Simulation summary

Pd diffusion along the Σ5(210)[001] STGB in fcc Cu was studied in RPBE (remark: the same calculation in r2SCAN missed its lab check), where its segregation energy from the energetically most favorable site in bulk copper (negative if exothermic) equals -0.25 eV.